First-principles data

We ran r2SCAN on Au2 Cu1 Mg8 (C2/m) and found that its elastic stiffness C11 is 86.4 GPa, its elastic stiffness C12 is 34.9 GPa, its elastic stiffness C13 is 33.3 GPa, its elastic stiffness C22 is 119 GPa, its elastic stiffness C23 is 48.5 GPa and its elastic stiffness C33 is 94.2 GPa.

When In1 Ni2 Pt1 (I4/mmm) is calculated with r2SCAN, the cell volume per atom is 14 Å³/atom.

When Be5 Co1 (F-43m) is calculated with r2SCAN, the ΔEf is -0.1 eV atom⁻¹.

When Li2BeH4 (lithium tetrahydroberyllate) (I-42m) is calculated with r2SCAN shifted to the HSE06 gap, the photon energy hν at the 1 per micron onset of direct absorption is 6.73 eV, the calculated blueshift of the absorption onset from the bandgap is 1.49 eV, the photon energy hν at the 10 per micron onset of direct absorption is 6.84 eV, the direct contribution to the absorption coefficient at 589 nm is 0.00 per μm and the maximum theoretical PV efficiency for a 0.5-micrometer-thick absorber (direct absorption only) is 0.0 %.

When ordered Cu2In0.5Al0.5 (F-43m) is calculated with r2SCAN, the cell volume per atom is 14 Å³/atom.

When Na5 Nb1 O5 (C2/c) is calculated with r2SCAN, the ΔEf is -2.1 eV atom⁻¹.

When ordered Zr2.5Ti0.5In2 (P4/mmm) is calculated with r2SCAN, the DOS at EF is 0.87 per eV per atom.

We ran r2SCAN+rVV10 on F8 Os1 Pb2 (P-1) and found that its density of states effective mass for electrons is 29 m0, its conduction-band effective DOS at 300 K is 3.9e+21 per cm³, its E(next same-spin CB) − E(lowest CB) is 0.00 eV, its mh* is 42 m0, its in-plane mh* is 36 m0 and its density-of-states mass md* for holes is 19 m0.

We ran r2SCAN on Co1 Sb1 Te1 (Pmn21) and found that its calculated energy gap including spin-orbit interaction is 0.00 eV.

We ran r2SCAN shifted to the HSE06 gap on jeppeite (potassium hexatitanate) (C2/m) and found that its photon energy hν at the 1 per micron onset of direct absorption is 4.56 eV, its calculated blueshift of the absorption onset from the bandgap is 0.07 eV, its photon energy hν at the 10 per micron onset of direct absorption is 4.72 eV, its direct contribution to the absorption coefficient at 589 nm is 0.00 per μm and its maximum theoretical PV efficiency for a 0.5-micrometer-thick absorber (direct absorption only) is 0.0 %.

We ran r2SCAN on Ca1 Sr2 (I4/mmm) and found that its Im ε_inter at ħω = 3 eV is 2.1 and its Im ε_inter at ħω = 5 eV is 1.9.

When Ag2ZnIn2S5 (Cm) is calculated with r2SCAN, the hole effective mass along b is 0.31 m0 and the hole effective mass along the c axis is 1.7 m0.